Simulation summary

LiV2O6H in P2/c | r2SCAN+rVV10 | calculated energy band gap: 2.80 eV
CsAuO in #139 | DD-r2SCANH with spin-orbit coupling | calculated energy band gap: 3.35 eV